Calculated properties

We ran r2SCAN+rVV10 on a surface Si atom (bonded to 4 Si, and to O of the adsorbate; level with the adsorbate-free surface's top heavy atom) beside intact adsorbed MeOH on bare Si(111), with adatoms and rest atoms (2×2) (areal coverage of 0.65 per square nanometer) (remark: the real surface's full reconstruction is left out) and found that its shortest Si-Si bond distance is 2.43 Å, its longest Si–Si bond length is 2.46 Å and its surface–adsorbate Si–O bond length is 2.01 Å.